Simulation summary

SiOₓ glass (x = 1.5, simulated as Si44O66), reaction Si-O + NH3 → Si-NH2 + H-O of one molecule with one Si-O bond, 3 typical bonds, averaged | rev-vdW-DF2 on r²SCAN+rVV10 geometries (remark: the same calculation in r2SCAN+rVV10 missed its lab check on reaction energies; the glass is a bond-switching model) | product-state energy with the free molecule plus empty glass as the zero of energy (negative = more stable): 1.05 eV
reaction N2H4* → 2 NH2* on Ir(211) precovered with 1.6 (MeCp) per nm², lateral cell area: 1.82 nm² | harmonic transition-state theory on RPBE//rev-vdW-DF2 (remark: any barrier to entering the layer is left out) | log10 of the unblocked reaction probability per gas-surface encounter at 300 °C (no blocking by the layer): 0.0
bilayer with SnS2 below and SnSSe above, AbC AcB stacking, SnSSe layered Se-Sn-S from the bottom, sites labeled bottom to top, uppercase for anions and lowercase for cations, strained to the same lattice parameter | optB86b-vdW (remark: not checked against measurements; sensitive to the choice of valence shells) | van der Waals gap (distance between facing atomic planes): 2.959 Å
4H-SiC, F-Si pair (F_i–Si_C), at a hexagonal (h) C lattice site, total spin moment 1 μB in the 0 charge state and 0 μB in the -1 charge state | r2SCAN (remark: one charge is never the lowest (negative U); such barriers missed their lab check, and real ones can be far lower) | classical electron-capture energy barrier from the crossing of the configuration-coordinate curves, initial charge 0: 0.74 eV | Marcus barrier for conduction-band electron capture by the 0 charge state: 0.62 eV | hole capture barrier from Marcus theory (initial charge state -1): 0.05 eV
Si-segregated Rh(111)/TiN(001) coincidence interface, substituting for Rh 3.3 Å from the interface plane, one solute atom per 1.00 nm², matched at 16:11 surface cells, rotated by 4.3°, TiN strained by 2.4% and -0.8% | r2SCAN (remark: not checked against measurements; an idealized interface, with no sites tried inside the TiN) | segregation energy ΔE_seg from a bulk Rh substitutional site (negative if bound): -0.13 eV
amorphous oxide with a metal composition of In:Ga:Zn = 1:4:1, O atom (of a hydroxyl; neighbours Zn at 1.90 Å (which has 4 O), Zn at 1.95 Å (4 O), Ga at 2.26 Å (5 O); H at 1.005 Å; 1.01 Å from the defect) at interstitial H (charge +1; as a hydroxyl; nearest metals Ga at 2.3 Å, Zn at 2.4 Å, Zn at 2.4 Å, Ga at 2.7 Å and Ga at 3.0 Å) | r2SCAN (remark: such values missed their lab check; a learned potential made the glass) | NQCC C_Q for ¹⁷O: -4.08 MHz | EFG asymmetry parameter η: 0.54
α-quartz SiO2 [#154], oxygen divacancy (VO–VO), overall spin moment 0 μB when the defect charge is 0, 1 μB when it is -1, metastable arrangement when it is 0 | r²SCAN + one-dimensional multiphonon theory with HSE06 coupling (remark: such values missed their lab check badly, and real capture can be far faster) | electron-capture cross section of the 0 charge state at 300 K, direct multiphonon process: 1.9e-15 cm²
an O vacancy with added NH near the interface of amorphous Al2O3 on amorphous InGaZnO4, 0.2 Å into the amorphous InGaZnO4 from interface 1 | HSE06 (remark: one site in one model; shallow levels aren't counted; the passivant doesn't stay bonded at the defect; the defect moves or rebonds away from this site; includes a wider rearrangement of the stack; a more oxidized form may be more stable) | preferred charge state for a Fermi level at the valence band top of amorphous InGaZnO4: 6 e
Ta-decorated Σ17 (410)[001] symmetric tilt GB in face-centred cubic Cu, number of solute atoms per unit GB area = 1.26 nm⁻² | RPBE (remark: the same calculation in r2SCAN missed its lab check) | ΔE_seg of the lowest-energy segregation site vs. the most stable bulk Cu site (negative = favourable): -0.79 eV
Cu at the coincidence interface of Ir(111) with two sheets of graphene, most open Ir lattice site, one substitutional solute per 0.83 nm² of interface, 13:16 surface-cell coincidence, 13.9° rotation between lattices, graphene strain -0.5% / -0.5% | r²SCAN+rVV10 (remark: not checked against measurements; an idealized interface, with no sites tried inside the graphene) | segregation energy ΔE_seg from a bulk Ir substitutional site (negative if bound): -0.37 eV
m-ZrO2, Ti-Mg pair (TiZr–MgZr), charge 0, atom: Ti with 7 O at 1.81 to 2.47 Å, part of the defect | r²SCAN ΔSCF (remark: such values missed their lab check, which had only other elements) | Ti 2p core-level binding energy shift relative to substitutional Ti on the Zr site in charge state 0: -0.20 eV | initial-state component of the Ti 2p XPS chemical shift, referenced to titanium substituting for zirconium in the 0 charge state: -0.35 eV | final-state screening term in ΔEB(Ti 2p) relative to Ti_Zr(q = 0): 0.15 eV
Pd2Si [#189], V_Si–He complex, lowest-energy Si site, He coordinated to 9 Pd | r2SCAN (remark: not checked against measurements) | binding energy Eb between the vacancy and the He interstitial (zero-point vibrations omitted, positive if binding is favourable): 1.01 eV | E_bind(He_i–vacancy) incl. ZPE (attraction positive): 1.03 eV
bilayer of H-MoSTe (S-Mo-Te from the bottom) on H-MoSTe (Te-Mo-S from the bottom) in AbA BcB stacking, stacking listed bottom to top, anions in uppercase | HSE06 on r²SCAN+rVV10 geometries (remark: not checked against measurements) | computed bandgap: 0.71 eV
amorphous oxide with a metal composition of In:Ga:Zn = 2:1:1, O atom (neighbours Ga at 1.82 Å (which has 5 O), In at 2.15 Å (6 O), In at 2.30 Å (6 O), In at 2.53 Å (6 O)), sample 8, generated by quenching, no defect introduced, smeared by 1 eV, energy axis anchored to the peak position measured for ZnO | r²SCAN with a full core hole (remark: not checked against measurements; a learned potential made the glass) | O K-edge XAS peak cross-section (1st of 3 peaks): 1.21 Mb | O K-edge XANES peak height (absolute cross section, 2nd of 3 peaks): 0.82 Mb | absolute height of the 3rd of 3 oxygen K-edge absorption peaks: 0.40 Mb
Al0.25Ga0.75N with SiO2 films on its polar faces, N atom (bonded to 1 Si at 1.89 Å, 1 Al at 1.96 Å and 2 Ga at 1.97 Å; bonded to the added Si; 1.3 Å into the Al0.25Ga0.75N from the interface at the metal face (0001) of Al0.25Ga0.75N) at a Ga dangling bond (backed by three N) with Si in place of the Ga (charge 0; 0.5 Å into the Al0.25Ga0.75N from the interface at the metal face (0001) of Al0.25Ga0.75N) in a stack | HSE06 ΔSCF (remark: atoms' shifts narrowly missed their lab check; one small model of the interface) | ΔEB(N 1s) with respect to the mean EB inside the Al0.25Ga0.75N without the defect: -0.05 eV
a-InGaO (In:Ga = 1:2), O atom (bonded to 2 In and 2 Ga; 2.75 Å from the defect) at an O vacancy holding two H (charge 0; as two H on metals; the missing O was bonded to 3 Ga; nearest metals Ga at 1.9 Å, Ga at 2.3 Å, Ga at 2.7 Å, Ga at 3.0 Å and Ga at 3.3 Å) | r2SCAN (remark: such values missed their lab check; a learned potential made the glass; includes a lasting rearrangement of the glass) | NQCC C_Q for ¹⁷O: -1.58 MHz | EFG asymmetry parameter η: 0.83